DFT results

amorphous InGaZnO4, O atom (neighbours Zn at 1.97 Å (which has 5 O), Zn at 2.00 Å (4 O), Zn at 2.05 Å (4 O), In at 2.07 Å (5 O); 2.44 Å from the defect) at interstitial H (charge -1; as H on metal; nearest metals Zn at 1.6 Å, Zn at 1.8 Å, In at 2.7 Å, In at 2.7 Å and Zn at 3.2 Å) by LAK ΔSCF on r2SCAN geometries (remark: not checked against measurements; a learned potential made the glass; usually not the lowest form at this charge; includes a lasting rearrangement of the glass; without the cell's charged background, about 0.2 eV higher per unit of positive charge) -> O 1s chemical shift in binding energy, referenced to the average of all O sites in the defect-free film -0.97 eV